Relaxed structures from a DFT study of the reaction PH2* → PH* + H* (decomposition of an adsorbed fragment; the group's H moves to a surface Si atom that is two bonds from its site) at the two atoms of one dimer (Si-PH2 and Si-H) on otherwise clean Si(001)-2×1, with one C atom in the nearest like top site that isn't bonded to the site

They can include metastable forms and reference structures, such as a clean host or a free molecule. Learned potentials proposed many of the starting structures, and made any amorphous part.

A slab (CH35PSi111), relaxed in r2SCAN+rVV10 with the first 64 atoms held:
148
Lattice="15.3748 0 0 0 15.3748 0 0 0 25" pbc="T T F"
H 1.922 0.789 6
H 5.766 0.789 6
H 9.609 0.789 6
H 13.453 0.789 6
H 1.922 3.055 6
H 5.766 3.055 6
H 9.609 3.055 6
H 13.453 3.055 6
H 1.922 4.633 6
H 5.766 4.633 6
H 9.609 4.633 6
H 13.453 4.633 6
H 1.922 6.899 6
H 5.766 6.899 6
H 9.609 6.899 6
H 13.453 6.899 6
H 1.922 8.476 6
H 5.766 8.476 6
H 9.609 8.476 6
H 13.453 8.476 6
H 1.922 10.742 6
H 5.766 10.742 6
H 9.609 10.742 6
H 13.453 10.742 6
H 1.922 12.32 6
H 5.766 12.32 6
H 9.609 12.32 6
H 13.453 12.32 6
H 1.922 14.586 6
H 5.766 14.586 6
H 9.609 14.586 6
H 13.453 14.586 6
Si 1.922 1.922 6.968
Si 5.766 1.922 6.968
Si 9.609 1.922 6.968
Si 13.453 1.922 6.968
Si 1.922 5.766 6.968
Si 5.766 5.766 6.968
Si 9.609 5.766 6.968
Si 13.453 5.766 6.968
Si 1.922 9.609 6.968
Si 5.766 9.609 6.968
Si 9.609 9.609 6.968
Si 13.453 9.609 6.968
Si 1.922 13.453 6.968
Si 5.766 13.453 6.968
Si 9.609 13.453 6.968
Si 13.453 13.453 6.968
Si 0 1.922 8.327
Si 3.844 1.922 8.327
Si 7.687 1.922 8.327
Si 11.531 1.922 8.327
Si 0 5.766 8.327
Si 3.844 5.766 8.327
Si 7.687 5.766 8.327
Si 11.531 5.766 8.327
Si 0 9.609 8.327
Si 3.844 9.609 8.327
Si 7.687 9.609 8.327
Si 11.531 9.609 8.327
Si 0 13.453 8.327
Si 3.844 13.453 8.327
Si 7.687 13.453 8.327
Si 11.531 13.453 8.327
Si 3.916 0.007 9.692
Si 15.353 0.003 9.694
Si 3.853 3.844 9.679
Si 7.632 3.845 9.68
Si 11.551 3.84 9.676
Si 15.31 3.842 9.683
Si 3.915 7.682 9.69
Si 7.653 7.691 9.671
Si 11.598 7.69 9.673
Si 15.357 7.685 9.691
Si 3.868 11.532 9.689
Si 7.634 11.53 9.692
Si 11.541 11.532 9.693
Si 15.312 11.533 9.683
Si 7.66 15.371 9.676
Si 11.603 15.372 9.676
Si 1.955 0.004 10.943
Si 1.888 3.844 10.942
Si 9.593 3.84 10.933
Si 1.956 7.686 10.943
Si 9.627 7.726 10.892
Si 1.893 11.533 10.939
Si 9.636 15.322 10.901
Si 9.581 11.521 10.975
Si 13.421 3.834 11.139
Si 5.732 3.851 11.122
Si 13.472 7.681 11.15
Si 13.424 11.538 11.142
Si 5.808 0.023 11.165
Si 13.472 0.009 11.162
Si 5.803 7.672 11.163
Si 5.748 11.533 11.151
Si 9.621 1.863 12.197
Si 9.598 5.812 12.182
Si 1.921 1.924 12.273
Si 1.927 5.764 12.272
Si 1.922 9.61 12.267
Si 9.574 9.59 12.274
Si 1.92 13.454 12.267
Si 9.605 13.451 12.284
Si 13.457 9.612 12.545
Si 13.424 1.936 12.582
Si 5.791 1.971 12.57
Si 5.805 5.729 12.572
Si 13.45 5.746 12.555
Si 5.776 9.605 12.556
Si 5.77 13.466 12.556
Si 13.442 13.456 12.566
Si 11.374 5.811 13.743
Si 3.744 1.831 13.806
Si 11.354 1.796 13.811
Si 0.1 2.033 13.812
Si 7.862 2.214 13.779
Si 7.893 5.552 13.762
Si 0.107 5.651 13.809
Si 3.754 5.866 13.802
Si 3.742 9.505 13.797
Si 7.802 9.6 13.81
Si 11.415 9.566 13.774
Si 0.108 9.719 13.803
Si 0.106 13.348 13.805
Si 7.796 13.43 13.814
Si 3.737 13.566 13.802
Si 11.411 13.582 13.825
C 8.545 3.868 14.324
Si 10.339 3.824 14.421
Si 0.99 0.005 14.54
Si 2.848 3.851 14.545
Si 0.988 7.685 14.535
Si 2.856 11.534 14.535
Si 10.492 11.565 14.535
Si 8.68 0.129 14.59
Si 8.333 7.58 15
Si 10.731 7.681 15.017
Si 8.285 11.52 15.195
Si 3.217 0.009 15.257
Si 10.903 0.01 15.302
Si 0.626 3.844 15.276
Si 3.215 7.687 15.25
Si 0.632 11.533 15.263
H 11.31 7.66 16.392
H 6.217 7.537 16.755
P 7.586 7.452 17.14
H 7.694 8.851 17.374

A slab (CH35PSi111), relaxed in r2SCAN+rVV10 with the first 64 atoms held:
148
Lattice="15.3748 0 0 0 15.3748 0 0 0 25" pbc="T T F"
H 1.922 0.789 6
H 5.766 0.789 6
H 9.609 0.789 6
H 13.453 0.789 6
H 1.922 3.055 6
H 5.766 3.055 6
H 9.609 3.055 6
H 13.453 3.055 6
H 1.922 4.633 6
H 5.766 4.633 6
H 9.609 4.633 6
H 13.453 4.633 6
H 1.922 6.899 6
H 5.766 6.899 6
H 9.609 6.899 6
H 13.453 6.899 6
H 1.922 8.476 6
H 5.766 8.476 6
H 9.609 8.476 6
H 13.453 8.476 6
H 1.922 10.742 6
H 5.766 10.742 6
H 9.609 10.742 6
H 13.453 10.742 6
H 1.922 12.32 6
H 5.766 12.32 6
H 9.609 12.32 6
H 13.453 12.32 6
H 1.922 14.586 6
H 5.766 14.586 6
H 9.609 14.586 6
H 13.453 14.586 6
Si 1.922 1.922 6.968
Si 5.766 1.922 6.968
Si 9.609 1.922 6.968
Si 13.453 1.922 6.968
Si 1.922 5.766 6.968
Si 5.766 5.766 6.968
Si 9.609 5.766 6.968
Si 13.453 5.766 6.968
Si 1.922 9.609 6.968
Si 5.766 9.609 6.968
Si 9.609 9.609 6.968
Si 13.453 9.609 6.968
Si 1.922 13.453 6.968
Si 5.766 13.453 6.968
Si 9.609 13.453 6.968
Si 13.453 13.453 6.968
Si 0 1.922 8.327
Si 3.844 1.922 8.327
Si 7.687 1.922 8.327
Si 11.531 1.922 8.327
Si 0 5.766 8.327
Si 3.844 5.766 8.327
Si 7.687 5.766 8.327
Si 11.531 5.766 8.327
Si 0 9.609 8.327
Si 3.844 9.609 8.327
Si 7.687 9.609 8.327
Si 11.531 9.609 8.327
Si 0 13.453 8.327
Si 3.844 13.453 8.327
Si 7.687 13.453 8.327
Si 11.531 13.453 8.327
Si 3.915 0.007 9.692
Si 15.354 0.003 9.694
Si 3.854 3.844 9.679
Si 7.632 3.845 9.68
Si 11.551 3.84 9.675
Si 15.311 3.842 9.683
Si 3.915 7.682 9.69
Si 7.652 7.691 9.671
Si 11.598 7.69 9.673
Si 15.357 7.685 9.691
Si 3.868 11.532 9.689
Si 7.634 11.53 9.692
Si 11.541 11.531 9.693
Si 15.312 11.532 9.682
Si 7.66 15.371 9.677
Si 11.602 15.372 9.676
Si 1.954 0.003 10.944
Si 1.889 3.844 10.942
Si 9.593 3.84 10.932
Si 1.956 7.686 10.943
Si 9.626 7.726 10.892
Si 1.894 11.533 10.939
Si 9.635 15.322 10.902
Si 9.582 11.521 10.975
Si 13.421 3.835 11.138
Si 5.732 3.851 11.123
Si 13.472 7.681 11.149
Si 13.424 11.537 11.141
Si 5.807 0.023 11.165
Si 13.472 0.008 11.161
Si 5.802 7.672 11.163
Si 5.747 11.533 11.152
Si 9.621 1.863 12.197
Si 9.598 5.812 12.182
Si 1.92 1.924 12.273
Si 1.928 5.765 12.272
Si 1.922 9.611 12.267
Si 9.576 9.59 12.275
Si 1.919 13.453 12.268
Si 9.606 13.45 12.284
Si 13.458 9.612 12.544
Si 13.424 1.936 12.58
Si 5.79 1.971 12.572
Si 5.804 5.729 12.573
Si 13.45 5.746 12.554
Si 5.774 9.605 12.557
Si 5.769 13.467 12.557
Si 13.443 13.455 12.564
Si 11.375 5.811 13.742
Si 3.743 1.831 13.806
Si 11.356 1.798 13.809
Si 0.098 2.032 13.811
Si 7.862 2.213 13.779
Si 7.892 5.552 13.762
Si 0.107 5.653 13.808
Si 3.754 5.866 13.803
Si 3.741 9.505 13.798
Si 7.801 9.598 13.808
Si 11.417 9.566 13.774
Si 0.109 9.719 13.803
Si 0.105 13.346 13.806
Si 7.796 13.434 13.814
Si 3.736 13.565 13.803
Si 11.413 13.58 13.823
C 8.545 3.868 14.324
Si 10.339 3.824 14.42
Si 0.982 0.004 14.543
Si 2.848 3.851 14.547
Si 0.988 7.685 14.535
Si 2.853 11.533 14.537
Si 10.497 11.564 14.538
Si 8.682 0.131 14.593
Si 8.333 7.58 15
Si 10.732 7.68 15.017
Si 8.287 11.521 15.186
Si 3.211 0.008 15.253
Si 10.91 0.01 15.298
Si 0.624 3.844 15.272
Si 3.215 7.688 15.25
Si 0.629 11.532 15.267
H 11.309 7.659 16.392
H 6.223 7.591 16.766
P 7.591 7.457 17.142
H 7.746 8.851 17.385

A slab (CH35PSi111), relaxed in r2SCAN+rVV10 with the first 64 atoms held:
148
Lattice="15.3748 0 0 0 15.3748 0 0 0 25" pbc="T T F"
H 1.922 0.789 6
H 5.766 0.789 6
H 9.609 0.789 6
H 13.453 0.789 6
H 1.922 3.055 6
H 5.766 3.055 6
H 9.609 3.055 6
H 13.453 3.055 6
H 1.922 4.633 6
H 5.766 4.633 6
H 9.609 4.633 6
H 13.453 4.633 6
H 1.922 6.899 6
H 5.766 6.899 6
H 9.609 6.899 6
H 13.453 6.899 6
H 1.922 8.476 6
H 5.766 8.476 6
H 9.609 8.476 6
H 13.453 8.476 6
H 1.922 10.742 6
H 5.766 10.742 6
H 9.609 10.742 6
H 13.453 10.742 6
H 1.922 12.32 6
H 5.766 12.32 6
H 9.609 12.32 6
H 13.453 12.32 6
H 1.922 14.586 6
H 5.766 14.586 6
H 9.609 14.586 6
H 13.453 14.586 6
Si 1.922 1.922 6.968
Si 5.766 1.922 6.968
Si 9.609 1.922 6.968
Si 13.453 1.922 6.968
Si 1.922 5.766 6.968
Si 5.766 5.766 6.968
Si 9.609 5.766 6.968
Si 13.453 5.766 6.968
Si 1.922 9.609 6.968
Si 5.766 9.609 6.968
Si 9.609 9.609 6.968
Si 13.453 9.609 6.968
Si 1.922 13.453 6.968
Si 5.766 13.453 6.968
Si 9.609 13.453 6.968
Si 13.453 13.453 6.968
Si 0 1.922 8.327
Si 3.844 1.922 8.327
Si 7.687 1.922 8.327
Si 11.531 1.922 8.327
Si 0 5.766 8.327
Si 3.844 5.766 8.327
Si 7.687 5.766 8.327
Si 11.531 5.766 8.327
Si 0 9.609 8.327
Si 3.844 9.609 8.327
Si 7.687 9.609 8.327
Si 11.531 9.609 8.327
Si 0 13.453 8.327
Si 3.844 13.453 8.327
Si 7.687 13.453 8.327
Si 11.531 13.453 8.327
Si 3.916 0.007 9.692
Si 15.354 0.003 9.694
Si 3.854 3.844 9.679
Si 7.632 3.845 9.68
Si 11.551 3.84 9.675
Si 15.31 3.842 9.682
Si 3.915 7.682 9.69
Si 7.652 7.691 9.671
Si 11.597 7.69 9.674
Si 15.356 7.685 9.691
Si 3.868 11.532 9.689
Si 7.634 11.53 9.692
Si 11.541 11.531 9.694
Si 15.312 11.533 9.682
Si 7.661 15.371 9.677
Si 11.603 15.372 9.676
Si 1.955 0.003 10.943
Si 1.889 3.844 10.941
Si 9.593 3.84 10.933
Si 1.955 7.686 10.942
Si 9.626 7.726 10.893
Si 1.894 11.532 10.938
Si 9.636 15.322 10.903
Si 9.581 11.52 10.976
Si 13.421 3.834 11.138
Si 5.732 3.852 11.123
Si 13.472 7.681 11.149
Si 13.424 11.538 11.141
Si 5.808 0.023 11.165
Si 13.472 0.008 11.161
Si 5.803 7.673 11.164
Si 5.748 11.533 11.152
Si 9.622 1.864 12.197
Si 9.598 5.812 12.183
Si 1.922 1.924 12.272
Si 1.927 5.764 12.271
Si 1.921 9.611 12.265
Si 9.573 9.589 12.278
Si 9.606 13.45 12.283
Si 1.921 13.452 12.267
Si 13.458 9.612 12.544
Si 13.424 1.935 12.581
Si 5.791 1.972 12.571
Si 5.805 5.729 12.573
Si 13.451 5.746 12.553
Si 5.776 9.605 12.558
Si 5.77 13.466 12.557
Si 13.443 13.455 12.565
Si 11.377 5.81 13.74
Si 3.745 1.831 13.806
Si 11.356 1.797 13.812
Si 0.1 2.032 13.81
Si 7.863 2.214 13.778
Si 7.893 5.553 13.764
Si 0.107 5.651 13.808
Si 3.753 5.865 13.801
Si 3.739 9.506 13.794
Si 7.801 9.601 13.817
Si 11.417 9.568 13.773
Si 0.108 9.72 13.803
Si 0.107 13.347 13.804
Si 7.797 13.429 13.814
Si 3.738 13.566 13.803
Si 11.412 13.58 13.824
C 8.546 3.869 14.323
Si 10.34 3.824 14.421
Si 0.991 0.004 14.538
Si 2.847 3.851 14.546
Si 0.988 7.685 14.535
Si 2.854 11.535 14.535
Si 10.492 11.564 14.536
Si 8.68 0.13 14.588
Si 8.34 7.579 15.003
Si 10.737 7.68 15.014
Si 3.215 7.688 15.247
Si 8.284 11.523 15.204
Si 3.217 0.008 15.256
Si 10.903 0.009 15.299
Si 0.624 3.842 15.274
Si 0.629 11.533 15.268
H 11.311 7.661 16.39
H 6.29 7.718 16.844
P 7.648 7.426 17.16
H 7.962 8.78 17.462

A slab (CH35PSi111), relaxed in r2SCAN+rVV10 with the first 64 atoms held:
148
Lattice="15.3748 0 0 0 15.3748 0 0 0 25" pbc="T T F"
H 1.922 0.789 6
H 5.766 0.789 6
H 9.609 0.789 6
H 13.453 0.789 6
H 1.922 3.055 6
H 5.766 3.055 6
H 9.609 3.055 6
H 13.453 3.055 6
H 1.922 4.633 6
H 5.766 4.633 6
H 9.609 4.633 6
H 13.453 4.633 6
H 1.922 6.899 6
H 5.766 6.899 6
H 9.609 6.899 6
H 13.453 6.899 6
H 1.922 8.476 6
H 5.766 8.476 6
H 9.609 8.476 6
H 13.453 8.476 6
H 1.922 10.742 6
H 5.766 10.742 6
H 9.609 10.742 6
H 13.453 10.742 6
H 1.922 12.32 6
H 5.766 12.32 6
H 9.609 12.32 6
H 13.453 12.32 6
H 1.922 14.586 6
H 5.766 14.586 6
H 9.609 14.586 6
H 13.453 14.586 6
Si 1.922 1.922 6.968
Si 5.766 1.922 6.968
Si 9.609 1.922 6.968
Si 13.453 1.922 6.968
Si 1.922 5.766 6.968
Si 5.766 5.766 6.968
Si 9.609 5.766 6.968
Si 13.453 5.766 6.968
Si 1.922 9.609 6.968
Si 5.766 9.609 6.968
Si 9.609 9.609 6.968
Si 13.453 9.609 6.968
Si 1.922 13.453 6.968
Si 5.766 13.453 6.968
Si 9.609 13.453 6.968
Si 13.453 13.453 6.968
Si 0 1.922 8.327
Si 3.844 1.922 8.327
Si 7.687 1.922 8.327
Si 11.531 1.922 8.327
Si 0 5.766 8.327
Si 3.844 5.766 8.327
Si 7.687 5.766 8.327
Si 11.531 5.766 8.327
Si 0 9.609 8.327
Si 3.844 9.609 8.327
Si 7.687 9.609 8.327
Si 11.531 9.609 8.327
Si 0 13.453 8.327
Si 3.844 13.453 8.327
Si 7.687 13.453 8.327
Si 11.531 13.453 8.327
Si 3.912 0.005 9.691
Si 15.346 0 9.699
Si 3.857 3.84 9.671
Si 7.643 3.849 9.683
Si 15.329 3.841 9.667
Si 11.559 3.854 9.67
Si 3.902 7.679 9.682
Si 7.648 7.689 9.669
Si 11.588 7.69 9.684
Si 15.345 7.685 9.691
Si 3.871 11.536 9.686
Si 7.661 11.529 9.707
Si 11.549 11.523 9.698
Si 15.325 11.535 9.672
Si 7.652 15.371 9.679
Si 11.576 15.37 9.691
Si 1.952 0 10.944
Si 1.897 3.838 10.937
Si 9.609 3.881 10.94
Si 1.945 7.687 10.938
Si 9.608 7.752 10.913
Si 1.899 11.535 10.937
Si 9.608 15.321 10.936
Si 9.608 11.519 11.016
Si 5.731 3.815 11.11
Si 13.446 3.834 11.104
Si 5.791 7.664 11.143
Si 13.448 11.545 11.121
Si 5.754 11.553 11.139
Si 5.797 0.013 11.165
Si 13.463 7.695 11.16
Si 13.455 15.366 11.164
Si 9.579 1.905 12.18
Si 9.62 5.86 12.225
Si 1.928 1.922 12.272
Si 1.923 5.761 12.257
Si 1.92 9.61 12.261
Si 9.648 9.568 12.339
Si 1.921 13.452 12.273
Si 9.589 13.452 12.336
Si 13.462 1.943 12.54
Si 5.761 5.702 12.528
Si 13.471 5.726 12.524
Si 5.742 9.61 12.504
Si 13.455 9.643 12.538
Si 5.809 1.951 12.58
Si 13.43 13.439 12.573
Si 5.788 13.467 12.573
Si 11.388 1.903 13.724
Si 3.755 1.818 13.804
Si 0.109 2.033 13.806
Si 7.893 2.098 13.786
Si 7.809 5.454 13.754
Si 0.114 5.648 13.8
Si 11.426 5.8 13.756
Si 3.738 5.853 13.79
Si 3.737 9.506 13.784
Si 7.742 9.642 13.77
Si 0.107 9.727 13.796
Si 11.455 9.715 13.823
Si 0.1 13.336 13.803
Si 3.745 13.564 13.799
Si 11.417 13.279 13.864
Si 7.803 13.531 13.851
C 8.519 3.822 14.321
Si 10.312 3.848 14.44
Si 2.845 3.832 14.54
Si 0.988 7.69 14.52
Si 2.861 11.537 14.533
Si 10.47 15.295 14.538
Si 0.979 15.369 14.533
Si 8.147 7.547 14.762
Si 8.477 11.546 15.033
Si 11.451 7.729 15.079
Si 3.204 0.002 15.249
Si 8.274 0.131 15.156
Si 3.22 7.683 15.234
Si 0.622 3.842 15.275
Si 0.638 11.528 15.265
Si 10.899 11.485 15.321
H 12.625 7.656 16.005
P 9.605 7.611 16.439
H 7.809 11.474 16.369
H 9.511 9.025 16.621

A slab (CH35PSi111), relaxed in r2SCAN+rVV10 with the first 64 atoms held:
148
Lattice="15.3748 0 0 0 15.3748 0 0 0 25" pbc="T T F"
H 1.922 0.789 6
H 5.766 0.789 6
H 9.609 0.789 6
H 13.453 0.789 6
H 1.922 3.055 6
H 5.766 3.055 6
H 9.609 3.055 6
H 13.453 3.055 6
H 1.922 4.633 6
H 5.766 4.633 6
H 9.609 4.633 6
H 13.453 4.633 6
H 1.922 6.899 6
H 5.766 6.899 6
H 9.609 6.899 6
H 13.453 6.899 6
H 1.922 8.476 6
H 5.766 8.476 6
H 9.609 8.476 6
H 13.453 8.476 6
H 1.922 10.742 6
H 5.766 10.742 6
H 9.609 10.742 6
H 13.453 10.742 6
H 1.922 12.32 6
H 5.766 12.32 6
H 9.609 12.32 6
H 13.453 12.32 6
H 1.922 14.586 6
H 5.766 14.586 6
H 9.609 14.586 6
H 13.453 14.586 6
Si 1.922 1.922 6.968
Si 5.766 1.922 6.968
Si 9.609 1.922 6.968
Si 13.453 1.922 6.968
Si 1.922 5.766 6.968
Si 5.766 5.766 6.968
Si 9.609 5.766 6.968
Si 13.453 5.766 6.968
Si 1.922 9.609 6.968
Si 5.766 9.609 6.968
Si 9.609 9.609 6.968
Si 13.453 9.609 6.968
Si 1.922 13.453 6.968
Si 5.766 13.453 6.968
Si 9.609 13.453 6.968
Si 13.453 13.453 6.968
Si 0 1.922 8.327
Si 3.844 1.922 8.327
Si 7.687 1.922 8.327
Si 11.531 1.922 8.327
Si 0 5.766 8.327
Si 3.844 5.766 8.327
Si 7.687 5.766 8.327
Si 11.531 5.766 8.327
Si 0 9.609 8.327
Si 3.844 9.609 8.327
Si 7.687 9.609 8.327
Si 11.531 9.609 8.327
Si 0 13.453 8.327
Si 3.844 13.453 8.327
Si 7.687 13.453 8.327
Si 11.531 13.453 8.327
Si 3.913 0.002 9.699
Si 15.338 -0.001 9.698
Si 3.862 3.846 9.683
Si 7.623 3.848 9.681
Si 15.322 3.845 9.674
Si 11.553 3.854 9.678
Si 3.9 7.673 9.672
Si 7.653 7.68 9.667
Si 11.613 7.671 9.663
Si 15.358 7.684 9.689
Si 3.87 11.54 9.682
Si 7.656 11.539 9.693
Si 11.577 11.546 9.671
Si 15.327 11.533 9.678
Si 7.653 15.373 9.694
Si 11.544 15.364 9.72
Si 1.944 -0.001 10.942
Si 1.894 3.842 10.94
Si 9.586 3.88 10.934
Si 1.955 7.687 10.943
Si 9.643 7.686 10.871
Si 1.903 11.531 10.941
Si 9.633 11.588 10.937
Si 9.576 15.315 11.016
Si 5.736 3.847 11.143
Si 13.434 3.847 11.121
Si 5.779 7.648 11.123
Si 13.478 7.691 11.148
Si 13.45 11.533 11.131
Si 5.75 11.558 11.131
Si 5.802 0.003 11.187
Si 13.445 15.357 11.167
Si 9.745 9.614 12.106
Si 9.563 1.938 12.217
Si 1.922 1.922 12.268
Si 1.919 5.763 12.266
Si 9.557 5.824 12.255
Si 1.942 9.609 12.272
Si 1.912 13.452 12.271
Si 5.742 9.595 12.449
Si 9.544 13.411 12.429
Si 13.468 1.941 12.535
Si 13.458 5.75 12.543
Si 13.466 9.618 12.542
Si 5.788 1.96 12.581
Si 5.785 5.74 12.587
Si 5.787 13.446 12.607
Si 13.425 13.429 12.582
Si 7.87 9.554 13.408
Si 11.425 9.682 13.741
Si 3.738 1.822 13.808
Si 11.414 1.894 13.755
Si 0.109 2.03 13.809
Si 7.857 2.115 13.796
Si 0.107 5.654 13.811
Si 11.394 5.84 13.759
Si 3.734 5.866 13.805
Si 3.77 9.502 13.798
Si 0.117 9.719 13.794
Si 0.098 13.328 13.81
Si 3.73 13.563 13.797
Si 7.837 5.637 13.87
Si 11.414 13.266 13.885
Si 7.749 13.393 13.995
Si 10.339 3.857 14.349
Si 2.841 3.844 14.545
Si 0.993 7.69 14.533
Si 2.87 11.527 14.535
Si 0.976 15.363 14.537
C 8.429 3.866 14.596
Si 10.488 15.293 14.572
Si 8.383 7.85 14.938
Si 10.773 7.77 14.956
Si 8.459 11.196 14.974
Si 8.283 0.114 15.098
Si 10.859 11.411 15.247
Si 3.2 0 15.255
Si 0.617 3.842 15.276
Si 3.221 7.689 15.254
Si 0.646 11.518 15.265
H 8.206 3.835 15.671
H 6.442 9.511 16.184
H 11.318 7.725 16.344
P 7.811 9.498 16.598

A slab (CH35PSi111), relaxed in r2SCAN+rVV10 with the first 64 atoms held:
148
Lattice="15.3748 0 0 0 15.3748 0 0 0 25" pbc="T T F"
H 1.922 0.789 6
H 5.766 0.789 6
H 9.609 0.789 6
H 13.453 0.789 6
H 1.922 3.055 6
H 5.766 3.055 6
H 9.609 3.055 6
H 13.453 3.055 6
H 1.922 4.633 6
H 5.766 4.633 6
H 9.609 4.633 6
H 13.453 4.633 6
H 1.922 6.899 6
H 5.766 6.899 6
H 9.609 6.899 6
H 13.453 6.899 6
H 1.922 8.476 6
H 5.766 8.476 6
H 9.609 8.476 6
H 13.453 8.476 6
H 1.922 10.742 6
H 5.766 10.742 6
H 9.609 10.742 6
H 13.453 10.742 6
H 1.922 12.32 6
H 5.766 12.32 6
H 9.609 12.32 6
H 13.453 12.32 6
H 1.922 14.586 6
H 5.766 14.586 6
H 9.609 14.586 6
H 13.453 14.586 6
Si 1.922 1.922 6.968
Si 5.766 1.922 6.968
Si 9.609 1.922 6.968
Si 13.453 1.922 6.968
Si 1.922 5.766 6.968
Si 5.766 5.766 6.968
Si 9.609 5.766 6.968
Si 13.453 5.766 6.968
Si 1.922 9.609 6.968
Si 5.766 9.609 6.968
Si 9.609 9.609 6.968
Si 13.453 9.609 6.968
Si 1.922 13.453 6.968
Si 5.766 13.453 6.968
Si 9.609 13.453 6.968
Si 13.453 13.453 6.968
Si 0 1.922 8.327
Si 3.844 1.922 8.327
Si 7.687 1.922 8.327
Si 11.531 1.922 8.327
Si 0 5.766 8.327
Si 3.844 5.766 8.327
Si 7.687 5.766 8.327
Si 11.531 5.766 8.327
Si 0 9.609 8.327
Si 3.844 9.609 8.327
Si 7.687 9.609 8.327
Si 11.531 9.609 8.327
Si 0 13.453 8.327
Si 3.844 13.453 8.327
Si 7.687 13.453 8.327
Si 11.531 13.453 8.327
Si 3.916 0.008 9.691
Si 15.347 0.002 9.7
Si 3.85 3.841 9.672
Si 7.639 3.85 9.68
Si 11.552 3.85 9.677
Si 15.319 3.839 9.672
Si 3.904 7.68 9.683
Si 7.649 7.69 9.668
Si 11.592 7.69 9.682
Si 15.348 7.685 9.688
Si 3.864 11.534 9.684
Si 7.651 11.525 9.698
Si 11.543 11.524 9.702
Si 15.32 11.536 9.673
Si 7.667 15.372 9.682
Si 11.593 15.37 9.688
Si 1.954 0.001 10.941
Si 1.891 3.837 10.94
Si 9.595 3.869 10.947
Si 1.947 7.686 10.937
Si 9.611 7.746 10.907
Si 1.894 11.536 10.939
Si 9.631 15.314 10.934
Si 9.588 11.508 11.008
Si 5.728 3.827 11.106
Si 13.436 3.823 11.119
Si 5.795 7.668 11.143
Si 5.748 11.548 11.129
Si 13.445 11.554 11.127
Si 5.809 0.02 11.161
Si 13.47 7.694 11.155
Si 13.465 15.37 11.175
Si 9.624 1.886 12.196
Si 9.627 5.859 12.217
Si 1.925 1.92 12.273
Si 1.926 5.763 12.259
Si 1.925 9.61 12.26
Si 9.658 9.561 12.335
Si 9.65 13.435 12.315
Si 1.924 13.455 12.273
Si 5.768 5.709 12.534
Si 13.474 5.728 12.521
Si 5.748 9.613 12.507
Si 13.464 9.643 12.527
Si 13.434 1.938 12.574
Si 5.798 1.963 12.575
Si 13.421 13.445 12.585
Si 5.779 13.467 12.554
Si 11.43 5.812 13.743
Si 3.75 1.822 13.807
Si 11.366 1.821 13.8
Si 0.104 2.027 13.809
Si 7.881 2.195 13.774
Si 7.826 5.477 13.755
Si 0.115 5.65 13.801
Si 3.742 5.858 13.793
Si 3.741 9.507 13.784
Si 7.753 9.638 13.771
Si 0.111 9.727 13.793
Si 11.472 9.732 13.812
Si 0.101 13.343 13.801
Si 7.81 13.448 13.801
Si 3.748 13.567 13.8
Si 11.399 13.391 13.865
C 8.553 3.862 14.34
Si 10.353 3.841 14.445
Si 2.845 3.839 14.541
Si 0.991 7.692 14.521
Si 2.865 11.538 14.531
Si 0.988 15.369 14.539
Si 8.714 0.118 14.58
Si 8.161 7.558 14.77
Si 8.556 11.523 15.032
Si 11.463 7.741 15.067
Si 3.224 7.686 15.238
Si 10.922 15.34 15.177
Si 3.218 0.003 15.258
Si 0.625 3.841 15.27
Si 0.644 11.532 15.258
Si 10.958 11.526 15.277
H 12.639 7.652 15.988
H 7.85 11.502 16.349
P 9.624 7.625 16.439
H 9.534 9.04 16.618
